Computed values

HSE06 run on ordered In₀.₅Al₀.₅P₀.₇₅As₀.₂₅ (P3m1, #156), neutral Al-site vacancy (next to 1 As and 3 P), 32-atom simulation cell, with respect to the elemental phases (remark: doubtful: it includes the strain energy of another functional's geometry) finished: defect formation energy = 5.3 eV